First-principles data

At the PET-OMat-S (machine-learned potential) level, Ba2MgBi2 (Cmc21) (-2.4% uniaxial strain along [010]) shows an energy relative to the unstrained cell of 2.241 meV/atom and a uniaxial stress, positive in tension of -0.724 GPa. At the GGA-PBEsol level, Ta3Mo5 (Imm2) (+2% biaxial strain in the (100) plane, other dimensions held) (remark: doubtful: two programs disagree under PBEsol) shows an energy relative to the unstrained cell of 22.82 meV/atom. At the PET-OMAD-S (machine-learned potential) level, Cd4ZnSTeSe3 (C2) (+0.8% uniaxial strain along [010]) shows an energy relative to the unstrained cell of 0.137 meV/atom and a uniaxial stress, positive in tension of 0.211 GPa. At the EAM (force field) level, CuCo2Al3 (I4/mmm) (+6.75% shear strain between [100] and [001]) shows an energy relative to the unstrained cell of 12.52 meV/atom and a shear stress of 4.531 GPa. At the PET-OMAD-S (machine-learned potential) level, ZrTi2N3 (I4/mmm) (-1.5% uniaxial strain along [110]) shows an energy relative to the unstrained cell of 3.910 meV/atom and a uniaxial stress, positive in tension of -8.426 GPa. According to r2SCAN-L, PdCu2Al3 (P4/mmm) (-0.8% biaxial strain in the (001) plane) (remark: doubtful) has an energy relative to the unstrained cell of 0.617 meV/atom. According to GGA-PBEsol, SrCu2O2 (I41/amd) (+1% biaxial strain in the (110) plane) has an energy relative to the unstrained cell of 1.216 meV/atom. At the SevenNet-0 (machine-learned potential) level, Rh5PtNi4 (P3m1) (-1.2% uniaxial strain along [0001]) shows an energy relative to the unstrained cell of 1.476 meV/atom and a uniaxial stress, positive in tension of -2.951 GPa. According to PET-OMat-S (machine-learned potential), V3Pd2Pt (P4/mmm) (+1.6% uniaxial strain along [110]) has an energy relative to the unstrained cell of 1.669 meV/atom and a uniaxial stress, positive in tension of 2.361 GPa. According to MACE-MPA-0 (machine-learned potential), Heusler TiNi2Al (+1.6% biaxial strain in the (001) plane) has an energy relative to the unstrained cell of 2.646 meV/atom and a mean in-plane stress, positive in tension of 2.160 GPa. According to PET-OMAD-S (machine-learned potential), Ca2MgNi4Al3 (P-4m2) (-0.8% uniaxial strain along [001]) has an energy relative to the unstrained cell of 0.122 meV/atom and a uniaxial stress, positive in tension of -0.273 GPa. At the MACE-MPA-0 (machine-learned potential) level, V8Au (I4/mmm) (+1% uniaxial strain along [001]) shows an energy relative to the unstrained cell of 0.707 meV/atom and a uniaxial stress, positive in tension of 1.643 GPa. At the PET-OMat-S (machine-learned potential) level, Mn2Ga5 (P4/mbm) (-1.5% biaxial strain in the (001) plane) shows an energy relative to the unstrained cell of 5.708 meV/atom and a mean in-plane stress, positive in tension of -4.295 GPa. At the r²SCAN level, PbSi6CGe6 (Cm) (+0.5% biaxial strain in the (001) plane) shows an energy relative to the unstrained cell of 0.546 meV/atom and a mean in-plane stress, positive in tension of 0.922 GPa. At the PET-OMAD-S (machine-learned potential) level, SiC (P3m1) (-2% uniaxial strain along [1-100]) shows an energy relative to the unstrained cell of 5.699 meV/atom and a uniaxial stress, positive in tension of -8.848 GPa. According to SevenNet-0 (machine-learned potential), CaN6 (Fddd) (-1.2% biaxial strain in the (100) plane) has an energy relative to the unstrained cell of 0.818 meV/atom and a mean in-plane stress, positive in tension of -0.805 GPa.